First-principles data

With r2SCAN, we obtain for the 13 non-hydroxyl O atoms (those within 4 Å of the defect) at interstitial H (charge -1; as a hydroxyl; nearest metals Ga at 2.4 Å, Zn at 2.6 Å, Ga at 2.6 Å, In at 2.7 Å and In at 2.9 Å) in amorphous InGaZnO4 cooled from the melt at 3 K/ps (remark: not checked against measurements; a learned potential made the glass; metals trap two of the electrons, and in HSE06 such forms are almost never as stable as charge +1; includes a lasting rearrangement of the glass; without the cell's charged background, about 0.2 eV higher per unit of positive charge) a mean initial-state O 1s binding-energy shift (relative to the same atoms without the defect) of -0.13 eV.
Calculations on the 12 non-hydroxyl O atoms (those within 4 Å of the defect) at interstitial H (charge +1; as a hydroxyl; nearest metals Ga at 2.3 Å, Ga at 2.3 Å, Ga at 2.8 Å, Ga at 2.8 Å and Ga at 3.2 Å) in amorphous Ga2O3 with r2SCAN (remark: not checked against measurements; a learned potential made the glass; without the cell's charged background, about 0.2 eV higher per unit of positive charge) yield a mean initial-state O 1s binding-energy shift (relative to the same atoms without the defect) of 0.12 eV.
With r2SCAN, we obtain for the 12 O atoms (those within 4 Å of the defect) at an O vacancy holding one H (charge -1; as H on metal; the missing O was bonded to 1 In, 1 Ga and 2 Zn; nearest metals Zn at 2.0 Å, Ga at 2.0 Å, In at 2.1 Å, Zn at 2.3 Å and Zn at 3.4 Å) in amorphous In-Ga-Zn oxide (In:Ga:Zn = 1:1:2) (remark: not checked against measurements; a learned potential made the glass; it may ionize in a larger cell; metals trap two of the electrons, and in HSE06 such forms are almost never as stable as charge +1; without the cell's charged background, about 0.2 eV higher per unit of positive charge) a mean initial-state O 1s binding-energy shift (relative to the same atoms without the defect) of -0.03 eV.
Calculations on the 12 O atoms (those within 4 Å of the defect) at interstitial H (charge -1; as H on metal; nearest metals Ga at 1.5 Å, Ga at 2.3 Å, Zn at 2.5 Å, Zn at 3.0 Å and Ga at 3.1 Å) in amorphous 1:1:4 indium-gallium-zinc oxide with r2SCAN (remark: not checked against measurements; a learned potential made the glass; usually not the lowest form at this charge; without the cell's charged background, about 0.2 eV higher per unit of positive charge) yield a mean initial-state O 1s binding-energy shift (relative to the same atoms without the defect) of -0.20 eV.